First-principles data

Compound; Theory; Remark; Surface-diffusion hop rate per path, lowest-barrier direction, 25 °C [s⁻¹]; Surface-diffusion hop rate per path, lowest-barrier direction, 100 °C [s⁻¹]; Surface-diffusion hop rate per path, lowest-barrier direction, 250 °C [s⁻¹]; Surface-diffusion hop rate per path, lowest-barrier direction, 400 °C [s⁻¹]
single Mo adatom on Mo(110) with a 3:1 Mo:Ta mixed surface layer; transition-state theory on r2SCAN+rVV10; "not checked against measurements; the added element's arrangement is assumed"; 3.3e-07; 0.0020; 42; 10000
a single W adatom on Ru(0001) with Ni in a quarter of its top layer; transition-state theory on r2SCAN+rVV10; "not checked against measurements; the added element's arrangement is assumed"; 0.018; 13; 22000; 1.4e+06
a single Co adatom on Cu(100) with Ni in a quarter of its top layer; transition-state theory on r2SCAN+rVV10; "not checked against measurements; the added element's arrangement is assumed"; 0.041; 26; 42000; 2.5e+06
single iridium adatom on a pseudomorphic rhodium monolayer on iridium (111); transition-state theory on RPBE with r2SCAN+rVV10's prefactor; "not checked against measurements; the added element's arrangement is assumed"; 3.2e+08; 1.8e+09; 1.3e+10; 4e+10
Mo monomer on Ta(110) with a quarter of the first-layer atoms replaced by Ni; transition-state theory on RPBE with PBEsol's prefactor; "not checked against measurements; the added element's arrangement is assumed"; 3e-12; 2.1e-07; 0.073; 86
Cu monomer on W(110) with a quarter of the first-layer atoms replaced by Cr; transition-state theory on RPBE with PBEsol's prefactor; "not checked against measurements; the slab's magnetism may be an artefact; the added element's arrangement is assumed"; 7.1e+06; 8.6e+07; 1.5e+09; 7e+09
single Rh adatom on Rh(111) with a 3:1 Rh:Bi mixed surface layer; transition-state theory on PBEsol; "not checked against measurements; the added element's arrangement is assumed"; 74; 7900; 1.6e+06; 3.1e+07
a single Pt adatom on bare TiN(111), ending in Ti; transition-state theory on r2SCAN+rVV10 with rev-vdW-DF2's prefactor; "this method missed its lab check on barriers; the program warned about an electronic state; the slab's magnetism may be an artefact"; 3.7e+07; 3.1e+08; 3.5e+09; 1.3e+10